Calculated properties

At the ωB97M-V//ωB97X-D3(BJ) level, the gas-phase dissociation GeMe(NH2)2 → Ge(NH2)2 + CH3 (remark: not checked against measurements) shows a D_0 of 0.98 eV. According to r2SCAN-D4//ωB97X-D3(BJ), the gas-phase dissociation SnMeF3 → SnMeF2 + F (remark: not checked against measurements) has a D_0 of 4.79 eV. According to B2GP-PLYP-D3(BJ)//ωB97X-D3(BJ), the gas-phase dissociation RhBr → Rh + Br (remark: not checked against measurements; includes a large, rough spin-orbit shift; a ground state's spin is unsure; an atom's spin-orbit lowering may be too small) has a D_0 of 3.06 eV. At the r2SCAN-D4//ωB97X-D3(BJ) level, the gas-phase dissociation Ti(NMe2)2(OH) → Ti(NMe2)(OH) + NMe2 (remark: not checked against measurements) shows a D_0 of 3.45 eV. At the B2GP-PLYP-D3(BJ)//ωB97X-D3(BJ) level, the gas-phase dissociation SiH3(Me-amd) → SiH3 + Me-amd (Me-amd: N,N'-dimethylacetamidinato) (remark: not checked against measurements) shows a D_0 of 3.99 eV. According to CCSD(T)//ωB97X-D3(BJ), the vapor-phase elimination of atomic Br from SiClBr$_{3}$ to give SiClBr$_{2}$ (remark: not checked against measurements) has a D_0 of 3.80 eV. According to CCSD(T)//ωB97X-D3(BJ), the gas-phase dissociation ZrMeF2 → ZrMeF + F (remark: not checked against measurements; a ground state's spin is unsure) has a D_0 of 7.03 eV. According to B2GP-PLYP-D3(BJ)//ωB97X-D3(BJ), the gas-phase dissociation Si(OH)(OEt) → Si(OH) + OEt (remark: not checked against measurements; a structure keeps a stray imaginary mode) has a D_0 of 4.80 eV. According to PBE0-D3(BJ)//ωB97X-D3(BJ), the gas-phase dissociation In(CH2SiMe3)Cl2 → In(CH2SiMe3)Cl + Cl (remark: not checked against measurements) has a D_0 of 3.85 eV. According to CCSD(T)//ωB97X-D3(BJ), the gas-phase dissociation nPrSH → CH3CH2CH2S + H (parent molecule: 1-propanethiol) (remark: not checked against measurements) has a D_0 of 3.67 eV. According to PBE0-D3(BJ)//ωB97X-D3(BJ), the gas-phase dissociation SiH3(OPh) → SiH2(OPh) + H (remark: not checked against measurements) has a D_0 of 3.72 eV. According to r2SCAN-D4//ωB97X-D3(BJ), the vapor-phase elimination of atomic O from CoOBr to give CoBr (remark: not checked against measurements) has a D_0 of 4.73 eV.